Simulation summary

We ran DD-PBE0 on HSE06 geometries on Ge$_\text{Zr}$–La$_\text{Zr}$ in monoclinic ZrO$_{2}$ (space group #14) (charge 0, spin 1/2, about C1 symmetry, nucleus: Zr with 7 O at 2.02 to 2.37 Å, 2.13 Å from the atom with the most spin) (remark: a lower, rearranged state exists) and found that its e²qQ/h (⁹¹Zr) is -42.2 MHz and its ∫(ρ↑ − ρ↓) dV over the atom's Voronoi cell is -0.017 electrons.